Relaxed structures from a DFT study of interstitial O near the interface of monoclinic HfO2(001) on amorphous SiO2

They can include metastable forms and reference structures, such as a clean host or a free molecule. Learned potentials proposed many of the starting structures, and made any amorphous part.

A periodic cell (Hf100O357Si78), relaxed in HSE06:
535
Lattice="11.5873 11.5557 0 -11.3424 11.5557 0 0 0 26.6217" pbc="T T T"
O -0.979 1.778 0.133
O 0.421 4.054 0.12
O 2.856 8.633 0.108
O -3.54 8.823 0.106
O 7.916 8.83 0.104
O -8.034 11.32 0.08
O 3.439 11.32 0.095
O -0.855 13.385 0.113
O 0.629 15.636 0.054
O 2.993 20.193 0.089
O 1.137 6.732 0.218
O 1.286 18.289 0.197
O -5.156 15.688 0.322
O 6.278 15.705 0.314
O -1.862 5.33 0.527
O 0.576 9.308 0.523
O -8.571 13.84 0.528
O 2.894 13.851 0.514
O -1.734 16.853 0.51
O 0.702 20.856 0.508
O -3.89 11.783 0.649
O 7.564 11.802 0.631
Hf -5.784 11.392 0.69
Hf 5.672 11.401 0.688
O -6.019 7.007 0.766
O 5.423 7.007 0.78
Hf 3.515 6.784 0.99
Hf -1.478 9.02 0.982
Hf 3.659 18.335 0.95
Hf -1.359 20.561 0.967
Hf 0.772 2.224 1.245
Hf 0.898 13.788 1.225
Hf -3.713 4.485 1.26
Hf -3.572 16.034 1.274
Hf -2.223 12.339 1.418
Hf 9.228 12.333 1.422
Hf -6.613 14.748 1.381
Hf 4.844 14.747 1.393
Hf -9.067 10.095 1.549
Hf 0.108 5.588 1.608
Hf 2.395 10.1 1.557
Hf 0.24 17.143 1.577
Hf -4.65 7.982 1.681
Hf 6.806 7.983 1.675
O 3.612 4.889 1.761
O -10.161 11.858 1.78
O 1.309 11.871 1.784
O -3.03 14.229 1.832
O 8.429 14.238 1.823
O 3.732 16.455 1.759
O -5.62 9.716 1.894
O 5.843 9.724 1.89
O -0.851 7.357 2.015
O -0.723 18.903 2.002
O -1.34 10.688 2.409
O 10.118 10.683 2.403
O -5.874 13.005 2.368
O 5.588 13.006 2.368
O -3.728 6.163 2.479
O 1.023 15.334 2.542
O -3.607 17.723 2.473
O 0.908 3.771 2.568
O -8.185 8.354 2.567
O 3.279 8.361 2.579
O -2.86 8.669 2.726
O 8.606 8.664 2.716
O -0.523 13.3 2.745
O -0.647 1.741 2.755
O 1.688 6.272 2.813
O -7.609 10.963 2.774
O 3.855 10.965 2.78
O -5.044 15.572 2.837
O 6.418 15.572 2.832
O 1.792 17.825 2.813
O -1.148 5.116 3.241
O -7.795 14.408 3.231
O 3.659 14.408 3.227
O -1.032 16.666 3.217
O 1.245 9.739 3.279
O -3.198 12.112 3.3
O 8.261 12.112 3.298
O 1.368 21.289 3.271
O -5.582 7.578 3.499
O 5.885 7.583 3.5
Hf 2.621 4.61 3.699
Hf -1.981 6.973 3.721
Hf -6.632 9.345 3.747
Hf 4.835 9.35 3.749
Hf -11.129 11.549 3.659
Hf 0.334 11.557 3.661
Hf -4.201 13.844 3.696
Hf 7.266 13.848 3.696
Hf 2.738 16.173 3.691
Hf -1.855 18.523 3.708
Hf -7.373 12.607 4.03
Hf 4.091 12.609 4.032
Hf 1.767 7.932 4.139
Hf -2.803 10.299 4.108
Hf 8.664 10.293 4.102
Hf 1.889 19.483 4.13
Hf -0.605 3.349 4.171
Hf -5.153 5.687 4.183
Hf -0.488 14.909 4.157
Hf -5.03 17.244 4.181
O -9.408 12.345 4.41
O 2.058 12.344 4.413
O -2.61 3.04 4.514
O 4.318 5.394 4.481
O -4.814 10.03 4.463
O 6.653 10.035 4.458
O -2.489 14.596 4.513
O 4.439 16.943 4.481
O -0.241 7.557 4.57
O -0.12 19.112 4.563
O 10.545 10.551 5.05
O -5.483 12.869 5.041
O 5.983 12.873 5.039
O 1.309 3.637 5.115
O -3.25 5.932 5.126
O -0.921 10.554 5.054
O 1.426 15.193 5.1
O -3.126 17.487 5.123
O -7.824 8.248 5.159
O 3.642 8.252 5.164
O -0.309 1.467 5.344
O -7.09 10.72 5.346
O 4.377 10.723 5.348
O -0.189 13.023 5.339
O 2.064 6.077 5.414
O -2.512 8.384 5.377
O -4.738 15.332 5.392
O 6.728 15.334 5.389
O 2.187 17.631 5.409
O -2.391 19.941 5.367
O 1.363 8.971 5.924
O -3.185 11.294 5.934
O 8.284 11.292 5.931
O -7.745 13.598 5.904
O 3.719 13.603 5.902
O 1.486 20.527 5.917
O -0.965 4.382 5.965
O -0.844 15.943 5.955
O -5.509 6.591 6.055
O 5.957 6.587 6.057
Hf 1.597 1.739 6.288
Hf -0.611 8.621 6.347
Hf -5.185 10.962 6.297
Hf 6.284 10.963 6.295
Hf 1.718 13.295 6.284
Hf -2.86 15.612 6.349
Hf -0.489 20.179 6.337
Hf -2.982 4.057 6.35
Hf 3.928 6.359 6.377
Hf 4.05 17.913 6.374
Hf -8.358 9.654 6.744
Hf 3.109 9.657 6.747
Hf -1.437 11.974 6.716
Hf 10.029 11.974 6.716
Hf -6.025 14.307 6.721
Hf 5.441 14.307 6.719
Hf 0.776 5.066 6.795
Hf -3.765 7.348 6.797
Hf 0.898 16.62 6.785
Hf -3.641 18.903 6.791
O -9.323 11.445 7.042
O 2.139 11.447 7.043
O 4.361 4.53 7.137
O -4.748 9.124 7.104
O 6.711 9.12 7.094
O -2.37 13.791 7.132
O 9.095 13.791 7.132
O 4.492 16.089 7.14
O -0.147 6.857 7.239
O -0.021 18.413 7.232
O -0.459 21.832 7.646
O 1.654 3.353 7.721
O -0.583 10.278 7.65
O -5.132 12.605 7.662
O 6.335 12.605 7.66
O 1.776 14.911 7.711
O -2.89 5.656 7.773
O -7.46 7.959 7.766
O 4.003 7.96 7.768
O -2.766 17.209 7.776
O -6.677 10.52 7.932
O 4.789 10.52 7.929
O 0.231 12.845 7.949
O 0.11 1.289 7.952
O 2.452 5.918 8.038
O -2.107 8.193 8.036
O -4.319 15.179 7.994
O 7.148 15.181 7.993
O 2.577 17.472 8.035
O -1.983 19.75 8.021
O 2.012 9.304 8.508
O -2.509 11.639 8.524
O 8.962 11.643 8.523
O -7.058 13.988 8.542
O 4.407 13.987 8.538
O 2.137 20.858 8.507
O -0.301 4.71 8.624
O -0.183 16.264 8.616
O -4.792 7.037 8.683
O 6.675 7.039 8.679
Hf -5.79 8.809 8.941
Hf 5.675 8.809 8.936
Hf -10.365 11.117 8.877
Hf 1.094 11.115 8.876
Hf -3.427 13.429 8.902
Hf 8.04 13.428 8.902
Hf 3.326 4.208 8.972
Hf 3.454 15.764 8.972
Hf -1.227 6.513 9.071
Hf -1.098 18.072 9.057
Hf -6.634 12.154 9.29
Hf 4.833 12.152 9.286
Hf 0.167 2.893 9.379
Hf -4.356 5.206 9.436
Hf -2.08 9.832 9.363
Hf 9.392 9.832 9.354
Hf 0.292 14.451 9.372
Hf -4.24 16.764 9.437
Hf 2.495 7.558 9.454
Hf 2.626 19.11 9.45
O -4.067 9.54 9.731
O 7.4 9.553 9.708
O -8.629 11.819 9.671
O 2.836 11.812 9.666
O -6.246 16.453 9.849
O -1.82 2.443 9.867
O 0.533 7.108 9.925
O -1.696 13.999 9.862
O 5.227 16.449 9.861
O 0.664 18.657 9.918
O -0.201 10.134 10.207
O -0.071 21.694 10.203
O 2.031 3.182 10.316
O -4.747 12.404 10.257
O 6.719 12.398 10.254
O 2.154 14.736 10.302
O -2.494 5.375 10.393
O -7.028 7.738 10.387
O 4.431 7.741 10.387
O -2.373 16.959 10.416
O -6.317 10.233 10.513
O 5.148 10.23 10.509
O 0.596 12.549 10.548
O 7.467 14.847 10.53
O -3.993 14.851 10.53
O 0.475 0.997 10.551
O 2.837 5.605 10.632
O 2.967 17.159 10.631
O -1.766 7.916 10.736
O -1.63 19.488 10.702
O 2.12 8.837 11.108
O 8.986 10.945 11.139
O -2.486 10.952 11.142
O -7.014 13.178 11.075
O 4.45 13.177 11.065
O 2.249 20.394 11.102
O -0.203 3.87 11.256
O -0.076 15.424 11.25
O -4.738 6.12 11.52
Hf -9.012 12.776 11.536
Hf 2.453 12.767 11.524
O -4.628 17.666 11.485
Hf -2.24 3.628 11.583
Hf 4.712 5.93 11.616
Hf -4.394 10.463 11.605
Hf 7.077 10.452 11.595
Hf -2.111 15.173 11.585
Hf 4.845 17.481 11.624
Hf 0.123 8.253 11.713
Hf 0.259 19.809 11.702
Hf -0.699 11.532 11.835
Hf 10.77 11.531 11.834
Hf -5.204 13.762 11.795
Hf 6.262 13.752 11.794
Hf -7.601 9.473 11.899
Hf 3.864 9.469 11.897
Hf 1.565 4.594 12.034
Hf 1.689 16.15 12.028
O 7.529 8.733 12.326
O -8.429 11.147 12.344
O 3.036 11.143 12.347
Hf -2.906 18.564 12.306
Hf -3.047 7.037 12.396
O -3.941 8.762 12.38
O -6.321 15.426 12.475
O 5.144 15.411 12.49
O 1.47 6.876 12.574
O 1.606 18.436 12.569
O -0.442 9.838 12.717
O -0.299 21.392 12.712
O -1.7 13.209 12.794
O 9.772 13.203 12.796
O 2.675 14.448 12.841
O 2.562 2.903 12.867
O -4.13 12.234 12.882
O 7.341 12.226 12.877
O -7.439 7.711 12.993
O 4.013 7.712 12.996
O -3.721 14.631 13.041
O 7.75 14.625 13.035
O -2.113 4.95 13.08
O -5.998 10.527 13.084
O 5.477 10.508 13.079
O -10.628 12.223 13.146
O -1.966 16.473 13.082
O -0.839 18.608 13.131
O -0.972 7.072 13.177
O 0.825 12.209 13.152
O 3.294 5.396 13.264
O 3.427 16.949 13.266
Si 4.13 14.66 13.539
O 0.478 4.779 13.649
Si 2.724 6.888 13.588
O -6.549 13.181 13.618
O 4.912 13.153 13.596
Si -3.086 13.267 13.647
Si 8.384 13.26 13.641
Si -7.322 14.696 13.552
Si 2.859 18.441 13.584
O 0.616 16.339 13.652
Si -0.874 5.58 13.931
Si -0.742 17.135 13.925
Si -6.289 11.627 14.237
Si 5.176 11.607 14.23
O 1.611 9.822 14.273
O -3.235 18.445 14.276
O 1.76 21.397 14.264
O -3.37 6.937 14.379
Si -10.604 11.3 14.463
Si 0.846 11.287 14.47
O 2.312 7.409 15.066
O -0.653 11.033 15.079
O 3.951 11.035 15.07
O 10.823 11.043 15.06
O -7.514 11.065 15.085
O 4.017 15.068 15.052
O -7.365 15.163 15.054
O 2.453 18.973 15.058
O -3.128 13.247 15.27
O 8.334 13.247 15.264
O 9.027 9.101 15.429
O -5.183 11.816 15.386
O 6.273 11.822 15.382
O -1.057 5.365 15.527
Si 1.628 8.802 15.544
O -2.477 9.126 15.542
O -0.916 16.946 15.528
Si 1.767 20.367 15.526
Si -3.098 19.238 15.646
O -9.797 11.98 15.713
O 1.67 11.968 15.708
Si -3.195 7.676 15.783
O 0.223 20.214 15.941
O 0.086 8.657 15.984
Si -1.096 9.783 16.022
Si -0.966 21.328 15.97
O 6.756 8.001 16.168
Si -4.431 12.948 16.239
Si 7.024 12.963 16.228
Si -8.543 11.132 16.306
Si 2.928 11.125 16.298
O 6.132 14.316 16.423
O -4.641 7.864 16.453
O -5.322 14.296 16.46
Si 4.734 15.149 16.483
Si -6.703 15.156 16.513
O -8.988 9.605 16.677
O 2.477 9.601 16.681
O 4.895 16.727 16.764
O 4.841 5.148 16.904
O -2.358 18.459 16.891
O -2.349 6.931 16.98
Si -1.157 5.847 17.061
Si -1.12 17.432 17.054
O 0.254 6.494 17.524
O -1.247 10.319 17.521
O 10.183 10.28 17.474
O -7.822 14.515 17.471
O 3.668 14.533 17.515
O -6.873 7.724 17.63
O 4.662 7.734 17.621
Si 6.169 8.357 17.608
O -7.928 11.876 17.585
O 3.565 11.887 17.556
O 0.226 18.167 17.571
O -4.117 12.334 17.698
O 7.338 12.365 17.694
Si -5.366 8.324 17.8
O 6.342 9.934 17.828
O -5.146 9.911 17.906
Si 4.31 17.729 17.899
Si 4.282 6.2 18.007
O 2.723 17.598 18.052
O -1.431 4.698 18.21
O 2.712 6.024 18.239
O -1.355 16.282 18.22
Si -8.275 13.26 18.358
Si 3.215 13.25 18.366
O 1.494 1.732 18.677
Si -4.431 11.103 18.731
Si 7.04 11.104 18.698
O 1.64 13.251 18.681
Si 1.312 17.949 18.737
Si 1.24 6.357 18.791
O 6.98 7.627 18.816
Si 10.058 10.584 19.041
Si -1.408 10.597 19.087
O -4.824 7.69 19.203
O 5.052 17.239 19.247
O 5.098 5.841 19.354
O -3.001 10.712 19.398
O 8.469 10.71 19.365
O -0.598 11.94 19.44
O 10.87 11.933 19.377
O 1.288 7.724 19.623
O 1.457 19.283 19.616
Si -0.753 4.386 19.68
O 0.662 5.175 19.731
O -7.384 13.324 19.684
O 4.106 13.292 19.694
Si -0.619 15.95 19.665
O 0.793 16.741 19.674
Si 0.373 1.474 19.819
O 5.948 11.392 19.848
Si 0.518 13.029 19.831
Si 6.415 6.584 19.892
O -0.733 9.401 19.947
O -5.514 11.443 19.878
O -0.309 14.399 19.937
O -0.588 20.955 19.903
O -0.462 2.835 19.977
Si -5.354 6.424 20.051
O -4.124 5.426 20.303
O -3.831 17.049 20.271
O -9.64 10.13 20.444
Si 0.714 8.924 20.506
O 1.807 10.127 20.454
Si 0.853 20.482 20.482
Si 4.944 12.338 20.68
Si -6.542 12.386 20.682
O -1.692 4.868 20.908
O -1.487 16.403 20.96
O -10.183 12.556 21.175
O 1.311 12.565 21.188
O 6.029 7.442 21.265
Si -3.161 5.009 21.532
O -6.023 6.811 21.483
O 3.799 11.543 21.542
O -7.681 11.579 21.544
O -5.555 13.341 21.514
O 5.96 13.259 21.518
Si -9.282 11.248 21.573
Si 2.194 11.24 21.579
Si -2.966 16.58 21.551
O 4.706 7.057 21.677
O -6.077 15.874 21.891
O 5.334 15.74 21.991
O 0.675 20.037 22.033
O 0.551 8.479 22.058
O 7.861 15.148 22.143
O -3.598 15.174 22.116
Si -5.119 14.639 22.339
Si 6.363 14.549 22.375
Si 4.864 5.712 22.61
Si 5.141 17.244 22.568
O -3.196 6.2 22.654
O -3.029 17.745 22.69
O -9.77 10.616 23.006
O 1.709 10.615 23.016
O 3.65 17.369 23.11
O 3.406 5.568 23.198
Si 0.746 9.338 23.412
Si 0.86 20.886 23.395
O -5.472 5.834 23.849
O -5.392 17.47 23.778
O -0.692 9.817 23.949
O 6.172 14.027 23.905
O -5.335 14.143 23.876
Si -3.972 18.187 23.949
O -0.586 21.338 23.932
Si -4.082 6.614 23.964
O -4.366 8.173 24.239
O 7.105 8.186 24.24
O 10.252 12.218 24.33
O -1.225 12.251 24.342
O -0.119 14.53 24.421
O 1.813 16.228 24.37
O -0.376 2.981 24.468
O 1.692 4.467 24.53
O -3.19 10.402 24.502
O 8.262 10.412 24.494
O 1.328 8.417 24.605
O -7.806 13.003 24.598
O 3.644 12.98 24.593
Si 3.324 16.72 24.565
O 1.455 19.973 24.588
Si 3.161 5.064 24.707
O -0.737 5.523 24.78
Si 9.795 10.733 24.794
Si -1.665 10.758 24.806
O -0.658 17.042 24.752
Si -6.523 13.98 24.936
Si 4.92 13.98 24.903
O 4.249 15.436 24.935
Si 0.249 4.312 25.13
Si 0.433 15.908 25.066
Si -0.408 1.583 25.226
Si -0.26 13.16 25.215
O -7.187 15.424 25.163
O -3.312 6.04 25.268
Si -4.2 9.405 25.294
Si 7.256 9.416 25.293
O -3.232 17.588 25.269
O 3.383 6.219 25.742
O -5.527 10.193 25.719
O 5.929 10.201 25.72
O 1.242 12.628 25.68
O -10.223 12.656 25.657
O 3.559 17.765 25.713
Si -1.79 6.236 25.776
Si -1.695 17.76 25.756
O -1.33 7.74 26.006
Si 2.878 12.647 25.983
Si -8.592 12.654 25.98
O -1.227 19.261 26.004
Si 1.36 8.21 26.201
Si 1.496 19.77 26.186
O 9.96 10.73 26.41
O -1.5 10.757 26.423
O -6.095 13.344 26.376
O 5.323 13.381 26.375
